Calculated properties

Formula, Space group, Theory, Colour CIELAB (L*), Colour CIELAB (a*), Colour CIELAB (b*), Colour CIELAB (C*)
tetragonal Mg6GaSn, "P4/mmm, #123", r²SCAN, 91, 0.00, 1, 1
PdAu3In, Cmcm, r²SCAN, 80, 8, 6, 10
cubic Am2Ta2O7, "Fd-3m, #227", r²SCAN, 45, -15, -1, 15
tetragonal SrRhSi3, "I4mm, #107", r²SCAN, 78, 7, 9, 12